{"formula": "CuIrO3", "sg": "Fd-3m", "xc": "DFT (r2SCAN)", "density ρ [g/cm3]": 8.90, "formation energy ΔEcp relative to the most competing phases [meV/atom]": 324, "cohesive energy [eV/atom]": 4.46, "DOS(EF) [per eV per atom]": 0.41}
{"formula": "Zn2V2O7", "sg": "P-1", "xc": "DFT (r2SCAN)", "density ρ [g/cm3]": 4.22, "formation energy ΔEcp relative to the most competing phases [meV/atom]": 13, "cohesive energy [eV/atom]": 5.16}
{"formula": "TaVGe2", "sg": "Pnnm", "xc": "DFT (r2SCAN)", "density ρ [g/cm3]": 10.19, "formation energy ΔEcp relative to the most competing phases [meV/atom]": 104, "cohesive energy [eV/atom]": 5.35, "DOS(EF) [per eV per atom]": 0.53}
{"formula": "TlBiZr2S6", "sg": "P21/m", "case": "NSP calculation", "xc": "r²SCAN+rVV10", "density ρ [g/cm3]": 5.52, "cohesive energy [eV/atom]": 4.80}